At the PBEsol level, ScInGaN3 (P3m1) shows a directionally averaged long-wavelength refractive index of 3.077.
At the r2SCAN level, ZrScN2 (P4/mmm) (superlattice with 1/1 periodicity) shows a density of states within about 0.4 eV of the Fermi energy of 0.213 states/eV per atom.
At the PBEsol level, Hg2SeTe (P-4m2) shows a softest optical mode frequency at q = 0 (negative if unstable) of 17.63 cm-1.
At the r2SCAN level, NbRuRhAl (P4mm) shows a V/N of 15 A^3/atom.
According to GLLB-SC, akimotoite (MgSiO3) (under 3 GPa) has a direction-averaged hole mass mh (harmonic mean) of 2.738 mₑ.
According to GLLB-SC, HgCd2S3 (P3m1) has a direction-averaged hole mass mh (harmonic mean) of 0.286 mₑ.
When CdTe (F-43m) is measured, the Debye temperature is 160 K (calorimetric, limit T to 0 K). At the PBEsol level, CdTe (Cmc2_1) shows a θD^el of 157.6 K.
At the PBEsol level, LaSn2Pb (P4/mmm) shows a density of states within about 0.4 eV of the Fermi energy of 0.576 states/eV per atom, a Voigt–Reuss–Hill shear modulus of 29.19 GPa, a VRH-averaged elastic modulus E of 75.42 GPa, a maximum zone-centre phonon frequency ω_max of the modelled cell of 139.8 cm-1, an alloy formation enthalpy from the Pm-3m parent compounds LaPb3 and LaSn3 of 7.865 meV/atom and a νH of 0.292.
At the optB88-vdW level, tetragonal Pt2Si shows a density of states within about 0.2 eV of the Fermi energy of 0.257 states/eV per atom and a mean magnitude of the group velocity on the Fermi surface of 10.42 10⁵ m/s.
According to GLLB-SC, Al3P2Sb (I-4m2) (remark: doubtful) has a direction-averaged hole mass mh (harmonic mean) of 0.380 mₑ.
According to SevenNet-l3i5 (machine-learned potential), B2 WMo has an enthalpy of formation of 0.0 eV atom⁻¹.
According to RPBE, InBPSb (P3m1) has an enthalpy of formation of 0.1 eV atom⁻¹.
According to HSE06@PBE, K2CdCl4 (I4/mmm) has a calculated band gap of 4.5 eV.
In the lab, Tl (P63/mmc) shows a band gap of 0 eV (a metal, no gap). According to rSCAN, Tl (P6_3/mmc) has a calculated band gap of 0.0 eV.
At the r²SCAN+D3(BJ) level, hcp Cd (remark: doubtful) shows a density of states within about 0.2 eV of the Fermi energy of 0.197 states/eV per atom.
At the HSE06 level, Li2Zn2AsP (P-4m2) shows a calculated band gap of 1.5 eV.